{"formula": "Ti(TeO3)2", "sg": "P21/c", "xc": "r²SCAN + SOC", "valence spin splitting [meV]": 0.00, "valence spin splitting coefficient α [eV Å]": 0.00, "conduction spin splitting [meV]": 0.00, "conduction spin splitting coefficient α [eV Å]": 0.00}
{"formula": "Rb5H3Cl2", "sg": "C2/m", "xc": "r²SCAN + SOC", "valence spin splitting [meV]": 0.00, "valence spin splitting coefficient α [eV Å]": 0.00, "conduction spin splitting [meV]": 0.00, "conduction spin splitting coefficient α [eV Å]": 0.00}
{"formula": "ZrSnCl6", "sg": "R-3", "xc": "r²SCAN + SOC", "valence spin splitting [meV]": 0.00, "valence spin splitting coefficient α [eV Å]": 0.00, "conduction spin splitting [meV]": 0.00, "conduction spin splitting coefficient α [eV Å]": 0.00}
{"formula": "Zn3PAt3", "sg": "Pm", "xc": "r²SCAN + SOC", "valence spin splitting [meV]": 9, "valence spin splitting coefficient α [eV Å]": 0.46, "conduction spin splitting [meV]": 30, "conduction spin splitting coefficient α [eV Å]": 0.98}
{"formula": "Hg3Te2I2", "sg": "C2/c", "xc": "r²SCAN + SOC", "valence spin splitting [meV]": 0.00, "valence spin splitting coefficient α [eV Å]": 0.00, "conduction spin splitting [meV]": 0.00, "conduction spin splitting coefficient α [eV Å]": 0.00}
{"formula": "Hf2RuPdSb2", "sg": "I-42d", "xc": "r²SCAN + SOC", "valence spin splitting [meV]": 6, "valence spin splitting coefficient α [eV Å]": 0.18, "conduction spin splitting [meV]": 2}
{"formula": "LiTl4F5", "sg": "I4/m", "xc": "r²SCAN + SOC", "valence spin splitting [meV]": 0.00, "valence spin splitting coefficient α [eV Å]": 0.00, "conduction spin splitting [meV]": 0.00, "conduction spin splitting coefficient α [eV Å]": 0.00}
{"formula": "C28H28N2O8", "sg": "P-1", "xc": "r²SCAN + SOC", "valence spin splitting [meV]": 0.00, "valence spin splitting coefficient α [eV Å]": 0.00, "conduction spin splitting [meV]": 0.00, "conduction spin splitting coefficient α [eV Å]": 0.00}